Computed values

formula, space group, system, functional, remark, result
Co₄Si₃Ge, Cm, -, DFT-LDA, -, density of states within about 0.4 eV of the Fermi level 0.589 states/eV per atom
Ca₄MgAg₃, P4/mmm, "neutral vacant Ca site, calculated in a cell of 32 atoms", r²SCAN, -, density of states within about 0.4 eV of the Fermi level 0.657 states/eV per atom
Zr3Cu4Si4, C2/m, -, GGA-PBEsol, -, density of states within about 0.4 eV of the Fermi level 0.421 states/eV per atom
NbWSi3C5, P3m1, -, BLYP, -, density of states within about 0.4 eV of the Fermi level 0.306 states/eV per atom
ScFeSi, P4/nmm, "Co substituting for Fe, 1 in 8", HSE, -, density of states within about 0.4 eV of the Fermi level 0.443 states/eV per atom
Ta₃NbW₈, P3m1, "neutral vacant W site (site 2 of 8), calculated in a cell of 36 atoms", HSE03, -, density of states within about 0.4 eV of the Fermi level 0.536 states/eV per atom
Ca2Pd3Zn, R-3m, "neutral Ca vacancy, 24-atom cell", GGA-PBEsol, -, density of states within about 0.4 eV of the Fermi level 0.356 states/eV per atom
CaTi2IrO8, Cmmm, "neutral O vacancy (next to 2 Ti), 24-atom cell", r²SCAN, -, density of states within about 0.4 eV of the Fermi level 0.411 states/eV per atom
Sc₄Hf₃TaN₈, R3̄m, "S incorporated on the N sublattice (next to 3 Hf and 3 Sc), on 1 of 16 sublattice sites", TM, -, density of states within about 0.4 eV of the Fermi level 0.267 states/eV per atom
MgCo, Fd3̄m, -, DFT-LDA, -, density of states within about 0.4 eV of the Fermi level 1.106 states/eV per atom; spin polarisation near the Fermi level -37.44 %; largest spin moment on one atom 1.335 μB
Pt₉AuCu₂, P4/mmm, "Zn incorporated on the Au sublattice, on 1 of 4 sublattice sites", r²SCAN, -, density of states within about 0.4 eV of the Fermi level 0.799 states/eV per atom
Sc4CoZnGa2, R-3m, "Cd substituting for Zn, 1 in 4", GGA-PBEsol, -, density of states within about 0.4 eV of the Fermi level 0.572 states/eV per atom; spin polarisation near the Fermi level 3.94 %; net spin moment of the cell 2.364 μB; largest spin moment on one atom 0.952 μB
Ti₃VC₂N₂, P4/mmm, "W incorporated on the vanadium sublattice, on 1 of 4 sublattice sites", HSE, -, density of states within about 0.4 eV of the Fermi level 0.329 states/eV per atom
MnTe2, Cmcm, "Al substituting for Mn, 1 in 8", r2SCAN+rVV10, -, density of states within about 0.4 eV of the Fermi level 0.335 states/eV per atom; spin polarisation near the Fermi level 7.97 %; net spin moment of the cell 3.126 μB; largest spin moment on one atom 3.741 μB
Y4PtGa12, Im-3m, "Ge substituting for Ga (9-fold site), 1 in 24", r²SCAN, doubtful, density of states within about 0.4 eV of the Fermi level 0.273 states/eV per atom
LaScNi₁₀, Pmmm, "neutral C interstitial, calculated in a cell of 24 atoms", HSE, "doubtful: the cells may be in different spin or electronic states, so their differences needn't come from the stated change", density of states within about 0.4 eV of the Fermi level 0.311 states/eV per atom; spin polarisation near the Fermi level -7.78 %; net spin moment of the cell 8.305 μB; largest spin moment on one atom 0.817 μB
Mo₄AlGeC₂, P6̄m2, "Sb incorporated on the Ge sublattice, on 1 of 4 sublattice sites", r2SCAN-L, -, density of states within about 0.4 eV of the Fermi level 0.621 states/eV per atom
Zr₂Ti₂VC₅, R3̄m, "B incorporated on the C sublattice (next to 3 Ti and 3 Zr), on 1 of 20 sublattice sites", r²SCAN, -, density of states within about 0.4 eV of the Fermi level 0.252 states/eV per atom
Zr₂Ti₂NbN₅, R3m, "neutral Nb-on-Ti antisite (site 2 of 2), calculated in a cell of 40 atoms", HSE, "doubtful: the cells may differ in a second way, such as a distortion that only some of them made, so their differences needn't come from the stated change", density of states within about 0.4 eV of the Fermi level 0.309 states/eV per atom
Zr₅NiSb₃, P6₃/mcm, "Zn incorporated on the Ni sublattice, on 1 of 4 sublattice sites", HSE, -, density of states within about 0.4 eV of the Fermi level 0.469 states/eV per atom
Ca₂Pt₂Ge, Fdd2, "neutral vacant Pt site, calculated in a cell of 30 atoms", HSE12, -, density of states within about 0.4 eV of the Fermi level 0.272 states/eV per atom
NiCu2Al, Cm, "neutral Cu-on-Ni antisite, 36-atom cell", r2SCAN+rVV10, -, density of states within about 0.4 eV of the Fermi level 0.436 states/eV per atom
Ca3GeN, Pm-3m, -, HSE, -, density of states within about 0.4 eV of the Fermi level 0.549 states/eV per atom
MnMoP₂, P6₃/mmc, "neutral Mn-on-P antisite, calculated in a cell of 32 atoms", HSE12s, -, density of states within about 0.4 eV of the Fermi level 0.318 states/eV per atom; spin polarisation near the Fermi level -42.65 %; largest spin moment on one atom 3.846 μB
In₅N₂PAs₂, Imm2, -, DFT-LDA, -, density of states within about 0.4 eV of the Fermi level 0.054 states/eV per atom
WAlO₄, Cmmm, "Sb incorporated on the W sublattice, on 1 of 4 sublattice sites", GGA-PBEsol, "doubtful: the average over energy may be far from the value at the Fermi level itself, and can even change the other way", density of states within about 0.4 eV of the Fermi level 0.242 states/eV per atom
Ta₂Nb₄Si₅, C2/c, "neutral vacant Si site (next to 5 Nb, 3 Si and 2 Ta), calculated in a cell of 44 atoms", GGA-PBEsol, -, density of states within about 0.4 eV of the Fermi level 0.501 states/eV per atom
Ba₂ScZrO₆, Fm3̄m, -, MS0, -, density of states within about 0.4 eV of the Fermi level 0.683 states/eV per atom
TiPt₄Se₅Te₅, P3m1, -, rVV10, -, density of states within about 0.4 eV of the Fermi level 0.463 states/eV per atom; spin polarisation near the Fermi level 8.33 %; largest spin moment on one atom 0.194 μB
YAu₈Al₂, C2/m, -, GGA-PBEsol, -, density of states within about 0.4 eV of the Fermi level 0.276 states/eV per atom
Ga₂SnBi₂, I4/mmm, "Ge incorporated on the Sn sublattice, on 1 of 5 sublattice sites", HSE, -, density of states within about 0.4 eV of the Fermi level 0.471 states/eV per atom
YbCdGe, P31m, -, GGA-PBEsol, doubtful, density of states within about 0.4 eV of the Fermi level 3.288 states/eV per atom